{"formula": "Y3FeAl3Sn2", "sg": "No. 189", "xc": "GGA-PBEsol", "average volume per atom [Å^3/atom]": 21}
{"formula": "IrCo5", "sg": "No. 189", "xc": "GGA-PBEsol", "mean density of states in a window of roughly ±0.2 eV centred on E_F [states/eV per atom]": 1.190, "spin polarisation in the vicinity of the Fermi level [%]": -9.57, "largest atomic spin magnetic moment [μB]": 1.702}
{"formula": "Cd4S3Te(11-20)", "sg": "No. 160", "case": "10.6 Å film", "xc": "HSE", "theoretical smallest valence-to-conduction band gap at the same k-point [eV]": 1.924}
{"formula": "YLuO3(0001)", "sg": "No. 148", "case": "5.0 Å film", "xc": "HISS", "remark": "doubtful: it includes the strain energy of another functional's geometry", "surface energy [J/m^2]": 1.5}
{"formula": "KTlCl4(101)", "sg": "No. 88", "case": "12.6 Å film", "xc": "LDA", "conduction band minimum below the vacuum level [eV]": 4.8}
{"formula": "geikielite (magnesium titanate)", "case": "Rh dopant on a Ti site (Rh_Ti), 1 in 8", "experiment": "undoped MgTiO3 (geikielite, R-3): band gap 3.7 eV", "xc": "HSE", "theoretical max. energy gap near E_F [eV]": 2.101, "theoretical HOMO-LUMO energy gap ΔE_HL [eV]": 1.829, "total spin magnetic moment of the cell [μB]": 1, "largest atomic spin magnetic moment [μB]": 0.728}
{"formula": "TiRuAgAl", "sg": "No. 119", "case": "neutral antisite Ru on the Ag sublattice (Ru_Ag), 36-atom cell, from the pure elements", "xc": "rev-vdW-DF2", "remark": "doubtful: it includes the strain energy of another functional's geometry", "E_form [eV]": -1.9}
{"formula": "Ba2AlGa3O8", "sg": "No. 143", "xc": "GGA-PBEsol", "theoretical band gap [eV]": 3.3}